Simulation summary

According to RPBE on r2SCAN geometries, substitutional copper on an tantalum site in a-Ta39Al14N47 (mean over sites) (remark: not checked against measurements; a learned potential made the glass) has a substitution energy relative to bulk Cu and bulk Ta of 1.59 eV.
At the BEEF-vdW on rescaled rev-vdW-DF2 geometries level, W in place of one Mo atom 0.1 Å below the Mo/Si-terminated tetragonal MoSi2(110) surface (remark: the same calculation in rev-vdW-DF2 missed its lab check on pure metals) shows a W_Mo defect formation energy with chemical potentials from solid W and solid Mo of 0.66 eV and a ΔE_seg (this site minus the equivalent site at 4.6 Å depth) of 0.21 eV.
At the rev-vdW-DF2 level, nitrogen incorporated at one Si lattice site 4.1 Å beneath the NbSi2(10-12) surface (Si-terminated) (N relaxes off the site) (remark: this method missed its lab check on pure metals) shows a formation energy of substitutional N at the Si site relative to NH3(g) − 3/2 H2(g) and Si(s) of 2.99 eV.
According to BEEF-vdW on rescaled rev-vdW-DF2 geometries, substitutional C on one Al site 2.3 Å below the Al-terminated θ-CuAl2(001) surface (C relaxes off the site) (remark: the same calculation in rev-vdW-DF2 missed its lab check on pure metals; a whole plane shifted sideways, so it may depend on the slab's size; metastable, as a structure with a displaced host atom lies lower) has an E_sub (C from CH4(g) − 2 H2(g), Al to Al(s)) of 3.54 eV and a ΔE_seg (this site minus the equivalent site at 4.7 Å depth) of -0.09 eV.
According to BEEF-vdW on rescaled rev-vdW-DF2 geometries, N in place of one Ti atom 2.8 Å below the Si/Ti-terminated C54-TiSi2(131) surface (axes a < b < c, N relaxes off the site) (remark: the same calculation in rev-vdW-DF2 missed its lab check on pure metals) has a formation energy of substitutional N at the Ti site relative to NH3(g) − 3/2 H2(g) and Ti(s) of 4.17 eV and a ΔE_seg (this site minus the equivalent site at 4.6 Å depth) of -0.29 eV.
At the rev-vdW-DF2 level, C in place of one Mo atom 0.7 Å below the Mo(111) surface (C relaxes off the site) (remark: this method missed its lab check on pure metals; a host atom moved far off its site; metastable, as a structure with a displaced host atom lies lower) shows an E_sub (C from CH4(g) − 2 H2(g), Mo to Mo(s)) of 2.13 eV and a ΔE_seg (this site minus the equivalent site at 5.2 Å depth) of -1.66 eV.
According to RPBE on rescaled rev-vdW-DF2 geometries, Cu in place of one Zr atom 4.3 Å below the Si-terminated ZrSi2(021) surface (axes c < a < b, Cu relaxes off the site) (remark: the same calculation in rev-vdW-DF2 missed its lab check on pure metals) has a Cu_Zr defect formation energy with chemical potentials from solid Cu and solid Zr of 3.98 eV and a ΔE_seg (this site minus the equivalent site at 4.6 Å depth) of 0.24 eV.
At the BEEF-vdW on rescaled rev-vdW-DF2 geometries level, S in place of one Ti atom 1.3 Å below the Al-terminated Al3Ti(110) surface (S relaxes off the site) (remark: the same calculation in rev-vdW-DF2 missed its lab check on pure metals; metastable, as the impurity lies lower away from the site) shows a S-for-Ti substitutional energy with μ(S) = E(H2S, gas) − E(H2, gas) and μ(Ti) = E(solid Ti) per atom of 1.18 eV and a ΔE_seg (this site minus the equivalent site at 4.0 Å depth) of -0.52 eV.
According to RPBE on rescaled rev-vdW-DF2 geometries, a single Ag-for-Al substitution 2.5 Å under the mixed Al–Sc termination of Al3Sc(111) (remark: the same calculation in rev-vdW-DF2 missed its lab check on pure metals) has an Ag_Al defect formation energy with chemical potentials from solid Ag and solid Al of 0.46 eV and a ΔE_seg (this site minus the equivalent site at 4.9 Å depth) of 0.15 eV.
At the r2SCAN+rVV10 on rescaled rev-vdW-DF2 geometries level, substitutional Ru at a site 4.3 Å below the Rh(111) surface (remark: the same calculation in rev-vdW-DF2 missed its lab check on pure metals; the slab may have a lower magnetic state) shows a Ru_Rh defect formation energy with chemical potentials from solid Ru and solid Rh of 0.03 eV.
At the r2SCAN+rVV10 on rescaled rev-vdW-DF2 geometries level, Ni-doped Ru(10-10) (one substitutional Ni in the topmost layer) (remark: the same calculation in rev-vdW-DF2 missed its lab check on pure metals) shows a substitution energy relative to bulk Ru and ferromagnetic bulk Ni of -0.28 eV and a ΔE_seg (this site minus the equivalent site at 4.6 Å depth) of -0.67 eV.
At the rev-vdW-DF2 level, Hf-substituted CoAl(110) (one Al replaced in the terminating Al/Co plane) (remark: this method missed its lab check on pure metals) shows a Hf_Al defect formation energy with chemical potentials from solid Hf and solid Al of -0.09 eV and a ΔE_seg (this site minus the equivalent site at 4.1 Å depth) of -0.60 eV.
At the r2SCAN+rVV10 on rescaled rev-vdW-DF2 geometries level, Nb in place of one Ni atom 4.0 Å below the Ni/Si-terminated NiSi(111) surface (axes b < a < c) (remark: the same calculation in rev-vdW-DF2 missed its lab check on pure metals) shows an E_sub (Nb from Nb(s), Ni to FM Ni(s)) of 1.79 eV.
According to BEEF-vdW on rescaled rev-vdW-DF2 geometries, Mo in place of one Ir atom 4.4 Å below the Ir(111) surface (remark: the same calculation in rev-vdW-DF2 missed its lab check on pure metals) has a Mo_Ir defect formation energy with chemical potentials from solid Mo and solid Ir of -1.22 eV.
According to rev-vdW-DF2, a single Ta_Si defect 4.4 Å beneath the Si-terminated t-WSi2(112) surface (remark: this method missed its lab check on pure metals) has a Ta_Si defect formation energy with chemical potentials from solid Ta and solid Si of 1.52 eV.
According to rev-vdW-DF2, Hf in place of one Mo atom 2.4 Å below the Si-terminated Mo3Si(110) surface (remark: this method missed its lab check on pure metals) has a Hf_Mo defect formation energy with chemical potentials from solid Hf and solid Mo of 0.05 eV and a ΔE_seg (this site minus the equivalent site at 4.1 Å depth) of 0.21 eV.
At the r2SCAN+rVV10 on rescaled rev-vdW-DF2 geometries level, substitutional Sn at a site 4.6 Å below the W(100) surface (remark: the same calculation in rev-vdW-DF2 missed its lab check on pure metals) shows a Sn-for-W substitution energy vs. α-Sn(s) and W(s) of 2.12 eV.
According to r2SCAN+rVV10 on rescaled rev-vdW-DF2 geometries, one As atom filling a single Co vacancy 3.8 Å beneath the Si-terminated (111) facet of CoSi2 (remark: the same calculation in rev-vdW-DF2 missed its lab check on pure metals; the thin clean slab is slightly more stable with its upper planes slid) has a substitution energy ΔE_sub (As source: AsH3 gas minus 3/2 H2, Co sink: bulk ferromagnetic Co) of 1.45 eV.
According to RPBE on rescaled rev-vdW-DF2 geometries, Ag in place of one Ta atom in the top plane of the Ta(110) surface (remark: the same calculation in rev-vdW-DF2 missed its lab check on pure metals) has an Ag_Ta defect formation energy with chemical potentials from solid Ag and solid Ta of -0.03 eV and a ΔE_seg (this site minus the equivalent site at 4.6 Å depth) of -0.81 eV.
At the r2SCAN+rVV10 on rescaled rev-vdW-DF2 geometries level, P in place of one Al atom 2.4 Å below the Al(111) surface (remark: the same calculation in rev-vdW-DF2 missed its lab check on pure metals) shows a formation energy of substitutional P at the Al site relative to PH3(g) − 3/2 H2(g) and Al(s) of 0.44 eV and a ΔE_seg (this site minus the equivalent site at 4.7 Å depth) of -0.04 eV.
At the RPBE on rescaled rev-vdW-DF2 geometries level, iodine incorporated at one Si lattice site 3.1 Å beneath the PtSi(011) surface (Si-terminated) (axes b < a < c) (remark: the same calculation in rev-vdW-DF2 missed its lab check on pure metals) shows a formation energy of substitutional I on the Si site relative to HI(g) − 1/2 H2(g) and Si(s) of 4.19 eV and a ΔE_seg (this site minus the equivalent site at 5.1 Å depth) of 0.13 eV.
At the rev-vdW-DF2 level, B in place of one Si atom in the top plane of the Si-terminated MnP-type RhSi(011) surface (axes b < a < c) (remark: this method missed its lab check on pure metals) shows a formation energy of substitutional B at the Si site relative to BH3(g) − 3/2 H2(g) and Si(s) of 0.26 eV and a ΔE_seg (this site minus the equivalent site at 4.2 Å depth) of -0.53 eV.
According to BEEF-vdW on rescaled rev-vdW-DF2 geometries, Cu in place of one Ni atom 0.2 Å below the Al/Ni-terminated NiAl(110) surface (remark: the same calculation in rev-vdW-DF2 missed its lab check on pure metals) has an E_sub (Cu from Cu(s), Ni to FM Ni(s)) of 0.47 eV and a ΔE_seg (this site minus the equivalent site at 4.2 Å depth) of -0.40 eV.
According to RPBE on rescaled rev-vdW-DF2 geometries, Mo in place of one N atom 4.3 Å below the TiN(100) surface (Mo relaxes off the site) (remark: the same calculation in rev-vdW-DF2 missed its lab check on pure metals) has a substitution energy (Mo taken from solid Mo, N returned to gaseous NH3 minus 3/2 H2) of 9.02 eV.
According to DFT-r2SCAN, substitutional tungsten on an nickel site in a-Ni60Nb40 (mean over sites) (remark: not checked against measurements; a learned potential made the glass; only 2 sites gave a value) has a substitution energy relative to bulk W and bulk Ni of 1.34 eV.
According to BEEF-vdW on rescaled rev-vdW-DF2 geometries, N in place of one Si atom 4.2 Å below the Si-terminated TaSi2(10-12) surface (N relaxes off the site) (remark: the same calculation in rev-vdW-DF2 missed its lab check on pure metals) has a formation energy of substitutional N at the Si site relative to NH3(g) − 3/2 H2(g) and Si(s) of 3.21 eV.
At the rev-vdW-DF2 level, Al-terminated RuAl(100) with one Al atom in the surface plane replaced by Ag (remark: this method missed its lab check on pure metals) shows an Ag_Al defect formation energy with chemical potentials from solid Ag and solid Al of 1.34 eV and a ΔE_seg (this site minus the equivalent site at 5.8 Å depth) of -2.03 eV.
According to BEEF-vdW on rescaled rev-vdW-DF2 geometries, aluminum incorporated at one Sc lattice site 4.8 Å beneath the ScSi(010) surface (Sc-terminated) (axes c < a < b) (remark: the same calculation in rev-vdW-DF2 missed its lab check on pure metals; run without spin, though it may be magnetic) has an Al_Sc defect formation energy with chemical potentials from solid Al and solid Sc of 2.41 eV.
At the BEEF-vdW on rescaled rev-vdW-DF2 geometries level, S in place of one Cu atom 3.6 Å below the Cu(100) surface (remark: the same calculation in rev-vdW-DF2 missed its lab check on pure metals) shows a S-for-Cu substitutional energy with μ(S) = E(H2S, gas) − E(H2, gas) and μ(Cu) = E(solid Cu) per atom of 0.77 eV and a ΔE_seg (this site minus the equivalent site at 5.4 Å depth) of 0.07 eV.
At the RPBE on rescaled rev-vdW-DF2 geometries level, ruthenium incorporated at one Si lattice site 2.7 Å beneath the IrSi(011) surface (Si-terminated) (axes b < a < c) (remark: the same calculation in rev-vdW-DF2 missed its lab check on pure metals; a whole plane shifted sideways, so it may depend on the slab's size) shows a Ru_Si defect formation energy with chemical potentials from solid Ru and solid Si of 3.34 eV.
According to r2SCAN+rVV10 on rescaled rev-vdW-DF2 geometries, Ni-terminated δ-Ni2Si(100) with O substituted for one Ni atom 0.7 Å below the surface (axes b < a < c, O relaxes off the site) (remark: the same calculation in rev-vdW-DF2 missed its lab check on pure metals; the clean slab may be magnetic) has an E_f(O_Ni) referenced to H2O(g) − H2(g) and to FM bulk Ni of 0.64 eV.
At the r2SCAN+rVV10 on rescaled rev-vdW-DF2 geometries level, Sb in place of one Co atom 3.0 Å below the Co/Si-terminated CoSi(100) surface (remark: the same calculation in rev-vdW-DF2 missed its lab check on pure metals; the slab may have a lower magnetic state; the clean slab may be magnetic; run without spin, though it may be magnetic; metastable, as a structure with a displaced host atom lies over 1 eV lower) shows a substitution energy ΔE_sub (Sb source: SbH3 gas minus 3/2 H2, Co sink: bulk ferromagnetic Co) of 3.51 eV.